{"compound": "atomic N on NH-precovered Ru(0001) (9.8 NH/nm²)", "system": "1.02 nm² cell", "method": "rev-vdW-DF2", "minimum adsorbate–surface N–Ru distance [Å]": 1.96}